GaInO3 in #146, Zn_In (3-fold site), 25% Zn-doped by PBE0 => calculated gap between filled and empty levels 0.000 eV, net spin moment of the cell 1 μB, largest spin moment on one atom 0.164 μB
Ga7AlN2P6 in #160 by revPBE => calculated gap between filled and empty levels 0.000 eV
CdZn5S3Se3 in #156, Ga_Zn (site 5 of 5), 5% Ga-doped by HSE06 hybrid DFT => calculated gap between filled and empty levels 0.000 eV
Al2GaNP2 in P3m1, Ge substituting for Ga, 1 in 4 by HSE06 hybrid DFT => calculated gap between filled and empty levels 0.000 eV